formula	symmetry	system	functional	result
RbLiF2 (0 0 1) surface	C2/c, no. 15	7.7 Å slab	PBEsol	mean distance to the closest neighbouring atom 2.030 Å; z_max − z_min of the slab's atomic positions 6.628 Å; shortest interatomic contact 1.747 Å
TiO2(B)	C2/m	(100) surface, 11.6 Å film	PBEsol	mean distance to the closest neighbouring atom 1.844 Å; z_max − z_min of the slab's atomic positions 11.44 Å; shortest interatomic contact 1.728 Å
In3Al2P3As2	Cm	(010) surface, 4.1 Å film	PBEsol	mean distance to the closest neighbouring atom 2.393 Å; z_max − z_min of the slab's atomic positions 2.785 Å; shortest interatomic contact 2.299 Å
W3ReS6Se2	Cm, no. 8	nanosheet, 1 monolayer	PBE+D3(BJ)	mean distance to the closest neighbouring atom 2.425 Å; vertical height h between the lowest and highest atoms 3.456 Å; unit-cell edge length a 3.174 Å; b 10.92 Å
HfSnS4 (1 0 0) surface	P2_1, no. 4	18.6 Å slab	PBEsol	mean distance to the closest neighbouring atom 2.462 Å; z_max − z_min of the slab's atomic positions 18.17 Å; shortest interatomic contact 2.403 Å
InAlN2 (11-20) surface	R3m, no. 160	9.9 Å slab	r2SCAN	mean distance to the closest neighbouring atom 1.915 Å; z_max − z_min of the slab's atomic positions 8.703 Å; shortest interatomic contact 1.804 Å
Ga2SeS	P3m1, no. 156	nanosheet, 3-layer-thick film	PBE+D3(BJ)	mean distance to the closest neighbouring atom 2.409 Å; vertical height h between the lowest and highest atoms 20.32 Å; mean layer spacing 7.801 Å
TiTaO4 (1 1 0) surface	I4_1md, no. 109	7.1 Å slab	PBEsol	mean distance to the closest neighbouring atom 1.901 Å; z_max − z_min of the slab's atomic positions 6.694 Å; shortest interatomic contact 1.833 Å